Compound & Space group & Functional & Remark & Formation energy from the elements [eV atom⁻¹] \\
\hline
monoclinic Pb$_{2}$Sn$_{2}$SeTe$_{3}$ & C2/m & PET-OMat-S (machine-learned potential) & - & -0.4 \\
orthorhombic KAgCO$_{3}$ & Pcca & r2SCAN-L & doubtful: it includes the strain energy of another functional's geometry & -1.4 \\
Mg2HfZr3N6 & C2/m & r2SCAN meta-GGA & - & -1.8 \\
tetragonal intermetallic Mg$_{2}$Y$_{3}$Sc & P4/mmm & r2SCAN+SOC & doubtful: it includes the strain energy of another functional's geometry & -0.1 \\
orthorhombic Y$_{4}$Au$_{6}$SiGe & Fmm2 & PET-OMat-S (machine-learned potential) & - & -0.8 \\
trigonal palladium nickel indium antimonide (PdNi$_{2}$InSb) & P3m1 & r2SCAN+rVV10 & - & -0.3 \\
monoclinic aluminum gallium tin telluride (AlGaSn$_{2}$Te$_{2}$) & P2/m & rVV10 & - & -0.2 \\
orthorhombic Rh$_{3}$GeBi$_{2}$ & Cmc2$_{1}$ & r2SCAN+SOC & doubtful: it includes the strain energy of another functional's geometry & -0.3 \\